r2SCAN+U gives Hf3V4O16 (space group #2) a volume per atom of 11.1 Å³/atom.
DFT (r2SCAN) gives Sc3BeB3S (space group #156) a volume per atom of 12.5 Å³/atom.